Computed values

heavily doped InGaZnO4 (R3m) in which 1.4×10²¹ manganese atoms per cm³ replace 11.1% of the zinc atoms, Ga/Zn layer-ordered crystal, periodic neutral dopants, pristine r2SCAN cell, no SOC; HSE06 on r²SCAN geometries (remark: not checked against measurements); cell volume times rms matrix element of the dopant potential between conduction states separated by 0.73 Å⁻¹ and lying 1.51 eV from the band edge 13 eV Å³
Pca2₁ Hf0.5Zr0.5O2 with 3.12% Ba on cation sites, compensated by vacancies on 1.56% of O sites, (111) epitaxial film, biaxial strain of +3%, alloy modelled by one Zr16Hf15BaO63 SQS, spatially uniform switching by oxygen transit through the metal planes, via Pbcm; r²SCAN+rVV10; mean displacement of the anion sublattice relative to the cation sublattice 0.784 angstrom; path-averaged effective charge of an anion -2.04 e
short-circuited TiN(111)/Hf0.5Zr0.5O2(001)/TiN(111) capacitor with a polar Pca2_1 film and N-terminated electrodes, 8 cation planes thick, ordered alloy, rock-salt TiN strained to fit the film, abrupt single-domain model, polarization counted from cubic fluorite, with 1/2 O added and 1/2 H added for each outermost cation at its top interface, polarized away from the top interface, planes counted from the interface that the polarization points away from; r²SCAN+rVV10 (remark: not checked against measurements; an electrode reconstructed); layer-projected DOS at the Fermi energy, cation layer 7 0.00027 per eV per cation; layer-projected DOS at the Fermi energy, cation layer 8 0.0025 per eV per cation
amorphous indium gallium zinc oxide with an atomic ratio of In:Ga:Zn = 1:3:6, O vacancy holding one H (charge 0; as H on metal; the missing O was bonded to 1 Ga and 3 Zn; nearest metals Zn at 1.5 Å, Ga at 2.0 Å, Zn at 2.5 Å, Ga at 3.1 Å and Zn at 3.1 Å); HSE06 on r²SCAN geometries (remark: not checked against measurements; a learned potential made the glass; this form is never the stable one in HSE06); overall ESR hyperfine broadening from In, Ga and H nuclei (standard deviation σ) 93.1 mT; rms width of the whole ESR spectrum from In, Ga and H hyperfine coupling with the dominant nucleus omitted 14.5 mT; unpaired-spin participation ratio relative to the cell size (about 150 atoms) 0.039
NH2 adsorbed on Rh(211) already carrying 9.4 NH adsorbates per square nanometre, cell cross-section 1.07 nm^2; RPBE//rev-vdW-DF2 (remark: the same calculation in rev-vdW-DF2 missed its lab check on clean surfaces); E_f (vs. NH3(g), H2(g)) 0.52 eV; ΔΔE_ads vs. clean surface (positive = weaker binding) 1.04 eV
ordered Hf0.5Zr0.5O2 [Pc], vacancy–hydrogen defect pair (V_O–H_i), O position, neighbour shell 2 Hf + 1 Zr averaging 2.11 Å, spin moment 0 μB at q = +3, 1 μB at q = +2; HISS + one-dimensional multiphonon theory with HSE06 coupling (remark: one charge is never the lowest (negative U); the pair isn't bound at some charges; from an extrapolated curve; such values missed their lab check badly, and real capture can be far faster); σ_n(T = 300 K) for direct multiphonon capture of an electron at a defect of charge +3 6.1e-15 cm²
α-AlF3(01-12) plus one AlF3 unit, added Al atom (originally bonded to 5 F) carrying 1 PEt3, 1.92 nm^2 surface supercell; r²SCAN+rVV10 (remark: a state may be metastable); Bader net atomic charge (NAC) of Al 2.57 e; combined Bader charge of the ligands 0.16 e; outward movement of the Al atom 0.38 angstrom; length of the shortest bond between Al and a surface atom 1.83 angstrom; number of remaining Al–surface bonds 3
pristine p(2×2)-reconstructed Si0.5Ge0.5(100) slab with tilted dimers after Cl adsorption at 1.6 per nm², removal of one surface atom as SiCl(g), 1.23 nm^2 surface supercell; RPBE//r²SCAN+rVV10 (remark: not checked against measurements; an upper bound; one random arrangement of the alloy); ΔE_removal at the most favorable site found, with any ligands drawn from the surface 3.94 eV
β-Ga2O3 [C2/m], cadmium incorporated on the gallium sublattice (Cd_Ga), charge +1, spin 1, on the Ga site with 6 O at a mean 2.00 Å, about Cs symmetry, nucleus: Cd with 6 O at 2.06 to 2.20 Å, part of the defect, 2.17 Å from the atom with the most spin; HSE06 hybrid DFT; net spin within the atom's Voronoi cell 0.186 electrons; l = 0 projected spin population in the atom's PAW sphere -0.041 electrons; N_p↑ − N_p↓ in the atom's PAW sphere -0.029 electrons; d-orbital spin population in the atom's PAW sphere 0.247 electrons
InAl3As4 [P-43m], Ba on In's site, an ordered alloy; HSE06 hybrid DFT; distance between Ba and its nearest neighbor As in the +2 charge state 3.03 angstrom; Ba displacement from the ideal lattice site, charge state +2 0.88 angstrom; distance between Ba and its nearest neighbor As in the +1 charge state 2.92 angstrom; Ba displacement from the ideal lattice site, charge state +1 0.84 angstrom; distance between Ba and its nearest neighbor As in the 0 charge state 2.92 angstrom; Ba displacement from the ideal lattice site, charge state 0 0.72 angstrom
In-Zn-O in the amorphous phase (In:Zn at. ratio 1:5), O atom (bonded to 2 In and 2 Zn; 3.11 Å from the defect) at an O vacancy with one H 2.6 Å away (charge +1; as H on metal; the missing O was bonded to 1 In and 3 Zn; the metals nearest to the vacant site are Zn at 2.4 Å, Zn at 2.6 Å, Zn at 2.7 Å, In at 2.9 Å and Zn at 3.1 Å); HSE06 on r²SCAN geometries (remark: such values missed their lab check; a learned potential made the glass; includes a lasting rearrangement of the glass); nuclear quadrupole coupling constant C_Q of ¹⁷O 2.37 MHz
amorphous Ga-Zn oxide (Ga:Zn = 1:1), Zn atom (bonded to 3 O and 1 H; to 4 O without the defect; 1.81 Å from the defect) at an O vacancy holding two H (charge 0; as two H on metals; the missing O was bonded to 2 Ga and 1 Zn; nearest metals Ga at 1.8 Å, Ga at 2.1 Å, Zn at 2.1 Å, Ga at 3.5 Å and Zn at 3.7 Å); r2SCAN meta-GGA (remark: such values missed their lab check; a learned potential made the glass); nuclear quadrupole coupling constant C_Q of ⁶⁷Zn 24.5 MHz; electric-field-gradient (EFG) asymmetry η 0.24
In-Zn-O in the amorphous phase (In:Zn at. ratio 5:1), O atom (bonded to 3 In; to 4 In without the defect; 3.72 Å from the defect) at interstitial H (charge -1; as H on metal; nearest metals In at 1.8 Å, In at 2.3 Å, In at 2.4 Å, In at 3.6 Å and In at 3.7 Å); LAK on r²SCAN geometries (remark: such values missed their lab check; a learned potential made the glass; usually not the lowest form at this charge; includes a lasting rearrangement of the glass); nuclear quadrupole coupling constant C_Q of ¹⁷O 3.48 MHz
diamond cubic Si [Fd-3m], Se on Si's site next to Te on Si's site, net spin 0 μB at charge +2 and 1 μB at charge +1; HISS (remark: such values missed their lab check); vertical photoluminescence energy for electron capture at charge +2 0.35 eV; vertical photoionisation energy for electron release from charge state +1 0.42 eV; E_em for hole capture at q = +1 (vertical, if radiative) 1.00 eV; vertical photoionisation energy for hole release from charge state +2 1.07 eV
zinc-blende InP [F-43m], cadmium–selenium defect pair (Cd_In–Se_P), defect charge of 0; r2SCAN meta-GGA (remark: such values missed their lab check, which had only other elements; one k-point can split like atoms by about 0.3 eV); initial-state contribution to the P 2p XPS binding-energy shift from the pristine crystal, averaged over 3 atoms 3.2 Å from the defect centre -0.27 eV; initial-state contribution to the In 3d XPS binding-energy shift from the pristine crystal, averaged over 3 atoms 3.4 Å from the defect centre 0.32 eV; initial-state contribution to the In 3d XPS binding-energy shift from the pristine crystal, averaged over 5 atoms 4.4 Å from the defect centre -0.08 eV; initial-state contribution to the In 3d XPS binding-energy shift from the pristine crystal, averaged over 3 atoms 5.2 Å from the defect centre -0.11 eV
fluorinated (0001)-oriented alpha-phase Al2O3, fluorine areal density 10.2×10¹⁴ cm⁻², ligand transfer F* + SiCl(CH3)3 → Cl* + SiF(CH3)3, which hands Cl to a top Al atom (originally bonded to 2 O and 2 F), 1.37 nm^2 surface supercell; transition-state theory on HSE06-D3(BJ)//r²SCAN+rVV10 (remark: r2SCAN+rVV10 missed its lab check on barriers; the products lie above the transition state; the starting site has a lower form); lg(r/s⁻¹) per free surface site at 150 °C, starting from the gas at a pressure of 1 Torr 3.8; lg(r/s⁻¹) per free surface site at 250 °C, starting from the gas at a pressure of 1 Torr 3.1; lg(r/s⁻¹) per free surface site at 350 °C, starting from the gas at a pressure of 1 Torr 2.7; log10 of the unimolecular rate constant in s⁻¹ at 150 °C, adsorbed state to transition state 6.2; log10 of the unimolecular rate constant in s⁻¹ at 250 °C, adsorbed state to transition state 7.3; log10 of the unimolecular rate constant in s⁻¹ at 350 °C, adsorbed state to transition state 8.1
H_i defect in amorphous Sn-Zn oxide, cation ratio Sn:Zn = 1:1, electron chemical potential at the CBM, ½H2 as the reservoir; HISS (remark: a learned potential made the glass; not checked against measurements); formation energy standard deviation among defect sites, charge +1 0.24 eV; width (standard deviation) of the distribution of formation energies over sites for charge -1 (hydride centers only at -1) 0.30 eV
RhSi [Pnma], vacancy-mediated zirconium diffusion, Rh-substitutional, in a pair with V_Rh, axes chosen so that c > a > b; r2SCAN meta-GGA; Bader charge on Zr at the saddle point 1.56 e; transition-state zirconium magnetic moment 0 Bohr magnetons; relaxation volume at the saddle point 8.8 Å³; shortest Zr-Si interatomic distance at the saddle point 2.57 angstrom; shortest Zr-Rh interatomic distance at the saddle point 2.78 angstrom
the gas-phase dissociative electron attachment e⁻ + PtF(acac) → Pt(acac)⁻ + F, acac: acetylacetonato; PBE0-D3(BJ)//ωB97X-D3(BJ) (remark: not checked against measurements); minimum energy thermochemically required for the reaction at 0 K 3.26 eV
(101)-oriented α-cristobalite SiO2 with surface concentrations of 2.4 × 10¹⁴ OSi(CH3)3/cm² and 2.4 × 10¹⁴ OH/cm², C atom (in C5H5F3O2; bonded to 3 F and C) of reacted trifluoroacetylacetone (enol) (turned into C6H8F3O2 (with CH3 from the slab, on Si)), θ = 0.61 nm⁻²; r²SCAN on r²SCAN+rVV10 geometries (remark: one of several forms of this termination; other products may be lower); ground-state Bader charge of C 1.82 e; Bader charge on C in the core-hole state, including the charge of the hole 0.90 e; Bader electrons gained by the adsorbate upon core-hole creation (overestimates the charge transfer) 0.21
α-Ge, carbon–fluorine defect pair (C_Ge–F_i), at the measured lattice, charge +1, Cs symmetry, local vibrational mode: the highest of 4; r2SCAN meta-GGA; harmonic frequency ω 587 1/cm; harmonic frequency calculated in the 64-atom host supercell with one k-point 576 1/cm; harmonic LVM frequency (defect carbon as ¹³C instead of ¹²C) 567 1/cm
CHC(CH)N adsorbed on Co/Si-terminated CoSi2(110); r²SCAN+rVV10//rev-vdW-DF2 (remark: the same calculation in rev-vdW-DF2 missed its lab check); formation energy taking CH4(g), NH3(g) and H2(g) as reference states 3.37 eV
fluorinated monoclinic HfO2(001), with 7.6 bridging F per nm², C atom (in C6H15O3Si; bonded to 3 H and C; one of 3 alike) of reacted Si(OEt)4 (split into C6H15O3Si (on Hf and O) and C2H5O (on Hf)), coverage 0.95 per nm²; r²SCAN ΔSCF on r²SCAN+rVV10 geometries (remark: its lab check passed, but had no case like this; one of several forms of this termination; the surface is metastable, as it has a lower form; other products may be lower); E_B(C 1s) (adsorbate-free surface E_vac = 0, calibrated to one experimental line) 290.79 eV
monoclinic ZrO2 [P21/c], chlorine–nitrogen defect pair (Cl_O–N_O), charge +1, spin 1/2, on the O site with 3 Zr at a mean 2.09 Å and the O site with 3 Zr at a mean 2.09 Å, about C1 symmetry, nucleus: Cl with 3 Zr at 2.42 to 2.63 Å and 3 O at 2.65 to 2.71 Å, part of the defect, 2.8 Å from the atom with the most spin; DD-PBE0 on HSE06 geometries (remark: this charge is never the stable one; the isotropic part lacks core polarization); isotropic part of the ³⁵Cl hyperfine interaction -0.19 MHz; ³⁵Cl dipolar hyperfine constant T (A∥ = a_iso + 2T) 0.63 MHz